Computed values

Q: What does AM05 give for the (11$\bar{2}$0) hexagonal ordered Hf$_{0.5}$Zr$_{0.5}$ surface in P$\bar{6}$m2, hexagonal (slab thickness = 9.5 Å)?
A: The surface energy is 2.05 J/m².

Task: estimate the DFT (PBEsol) result for the (10-11) surface of PtTe in R-3m (13.5 Å film).
Answer: mean distance to the nearest neighbour 2.570 Å, distance between the film's outermost nuclei 14.01 Å and shortest distance between two atoms 2.557 Å